Simulation summary

gaseous PhCF3, name: trifluoromethylbenzene; CCSD(T)//ωB97X-D3(BJ); ionization energy without geometry relaxation 9.93 eV; adiabatic ionization energy 9.66 eV
gaseous BMe3(PMe3), name: trimethyl(trimethylphosphine)boron; ωB97M-V//ωB97X-D3(BJ) (remark: not checked against measurements); ionization energy without geometry relaxation 8.99 eV; adiabatic ionization energy 8.13 eV
gaseous MoEtCl4, name: tetrachloro(ethyl)molybdenum; CCSD(T)//ωB97X-D3(BJ) (remark: not checked against measurements); ionization energy without geometry relaxation 8.64 eV; ionization energy (adiabatic, cation rearranged) 7.97 eV; EA_vert 3.17 eV; adiabatic electron affinity Eea 3.63 eV; anion VDE 3.80 eV
gaseous InCl2(NEtMe), name: dichloro(ethylmethylamido)indium; CCSD(T)//ωB97X-D3(BJ) (remark: not checked against measurements); ionization energy without geometry relaxation 8.59 eV; EA_vert 0.36 eV; adiabatic electron affinity Eea 1.78 eV; anion VDE 2.58 eV
gaseous BMe3(thf), name: trimethyl(tetrahydrofuran)boron; r2SCAN-D4//ωB97X-D3(BJ) (remark: not checked against measurements); ionization energy without geometry relaxation 8.85 eV; adiabatic ionization energy 7.71 eV
gaseous ScCl3(NMe3), name: trichloro(trimethylamine)scandium; PBE0-D3(BJ)//ωB97X-D3(BJ) (remark: not checked against measurements); ionization energy without geometry relaxation 10.28 eV; IE_ad (cation made up of loosely associated fragments) 9.01 eV; adiabatic electron affinity Eea 0.45 eV; anion VDE 1.12 eV
gaseous AlBr3(py), name: tribromo(pyridine)aluminium; CCSD(T)//ωB97X-D3(BJ) (remark: not checked against measurements); ionization energy without geometry relaxation 9.82 eV; adiabatic ionization energy 9.17 eV; EA_vert 0.93 eV; adiabatic electron affinity Eea 1.45 eV; anion VDE 1.72 eV
gaseous Mn(OH)(Me-amd), name: (N,N'-dimethylacetamidinato)(hydroxo)manganese; PBE0-D3(BJ)//ωB97X-D3(BJ) (remark: not checked against measurements); ionization energy without geometry relaxation 7.50 eV; adiabatic ionization energy 7.08 eV; adiabatic electron affinity Eea 0.02 eV; anion VDE 0.27 eV
gaseous Cr(CO)5(NH3), name: amminepentacarbonylchromium; r2SCAN-D4//ωB97X-D3(BJ) (remark: not checked against measurements; the double hybrid and the other functionals disagree); ionization energy without geometry relaxation 7.77 eV; adiabatic ionization energy 7.61 eV
gaseous Ru(PF3)5, name: pentakis(trifluorophosphine)ruthenium; B2GP-PLYP-D3(BJ)//ωB97X-D3(BJ) (remark: not checked against measurements); ionization energy without geometry relaxation 9.38 eV; adiabatic ionization energy 8.01 eV; adiabatic electron affinity Eea 1.34 eV; anion VDE 3.15 eV
gaseous CoCp(CO)(OH2), name: aqua(carbonyl)(cyclopentadienyl)cobalt; ωB97M-V//ωB97X-D3(BJ) (remark: not checked against measurements; a ground state's spin is unsure; spin-contaminated); ionization energy without geometry relaxation 6.71 eV; EA (adiabatic, anion made up of loosely associated fragments) 0.95 eV
gaseous MgH(NiPr2), name: (diisopropylamido)hydridomagnesium; CCSD(T)//ωB97X-D3(BJ) (remark: not checked against measurements); ionization energy without geometry relaxation 7.38 eV; adiabatic ionization energy 7.10 eV
gaseous La(OH)(OiPr)2, name: hydroxodiisopropoxolanthanum; ωB97M-V//ωB97X-D3(BJ) (remark: not checked against measurements); ionization energy without geometry relaxation 9.01 eV; adiabatic ionization energy 8.14 eV; EA_vert 0.23 eV; adiabatic electron affinity Eea 0.32 eV; anion VDE 0.46 eV
gaseous MnEt(CO)4, name: tetracarbonyl(ethyl)manganese; B2GP-PLYP-D3(BJ)//ωB97X-D3(BJ) (remark: not checked against measurements; the double hybrid and the other functionals disagree); ionization energy without geometry relaxation 8.90 eV; adiabatic ionization energy 8.79 eV
gaseous SnCl3(NSi2H6), name: trichloro(disilylamido)tin; CCSD(T)//ωB97X-D3(BJ) (remark: not checked against measurements); ionization energy without geometry relaxation 10.19 eV; EA_vert 0.85 eV; adiabatic electron affinity Eea 2.20 eV; anion VDE 3.69 eV
gaseous P(NHMe)3, name: tris(methylamino)phosphine; CCSD(T)//ωB97X-D3(BJ) (remark: not checked against measurements); ionization energy without geometry relaxation 7.99 eV; adiabatic ionization energy 7.15 eV
gaseous VCp(OH), name: (cyclopentadienyl)(hydroxo)vanadium; PBE0-D3(BJ)//ωB97X-D3(BJ) (remark: not checked against measurements); ionization energy without geometry relaxation 7.02 eV; adiabatic ionization energy 6.87 eV
gaseous YCl3(thf), name: trichloro(tetrahydrofuran)yttrium; ωB97M-V//ωB97X-D3(BJ) (remark: not checked against measurements); ionization energy without geometry relaxation 10.73 eV; adiabatic ionization energy 9.69 eV; adiabatic electron affinity Eea 0.29 eV; anion VDE 1.02 eV
gaseous Ti(SiH3)(NMe2)3, name: tris(dimethylamido)(silyl)titanium; ωB97M-V//ωB97X-D3(BJ) (remark: not checked against measurements); ionization energy without geometry relaxation 8.01 eV; ionization energy (adiabatic, cation rearranged) 5.86 eV; adiabatic electron affinity Eea 0.95 eV; anion VDE 1.58 eV
gaseous ScCl2(NEtMe), name: dichloro(ethylmethylamido)scandium; CCSD(T)//ωB97X-D3(BJ) (remark: not checked against measurements); ionization energy without geometry relaxation 8.89 eV; ionization energy (adiabatic, cation rearranged) 8.00 eV; EA_vert 0.81 eV; adiabatic electron affinity Eea 1.03 eV; anion VDE 1.24 eV
gaseous WF5(NH2), name: amidopentafluorotungsten; CCSD(T)//ωB97X-D3(BJ) (remark: not checked against measurements); ionization energy without geometry relaxation 11.65 eV; adiabatic ionization energy 10.35 eV; EA_vert 2.19 eV; adiabatic electron affinity Eea 2.71 eV; anion VDE 3.19 eV
gaseous BMe2(NC4H8), name: dimethyl(pyrrolidino)borane; B2GP-PLYP-D3(BJ)//ωB97X-D3(BJ); ionization energy without geometry relaxation 8.68 eV
gaseous Cu(nacnac)(N2), name: (N,N'-dimethyl-2,4-pentanediiminato)(dinitrogen)copper; PBE0-D3(BJ)//ωB97X-D3(BJ) (remark: not checked against measurements); ionization energy without geometry relaxation 6.59 eV; adiabatic ionization energy 6.51 eV
gaseous Cr(CO)4, name: tetracarbonylchromium; CCSD(T)//ωB97X-D3(BJ); ionization energy without geometry relaxation 8.13 eV; adiabatic electron affinity Eea 1.80 eV